First-principles data

Q: What does DD-PBE0 on HSE06 geometries give for the point defect Ge_Al in alpha-Al2O3 [R-3c, no. 167] (charge 0, spin 1/2, about C3 symmetry) (remark: this charge is never the stable one)?
A: The net spin magnetization summed over all Al sites is 0.01 electrons, the net spin magnetization summed over all Ge sites is 0.39 electrons and the net spin magnetization summed over all O sites is 0.59 electrons.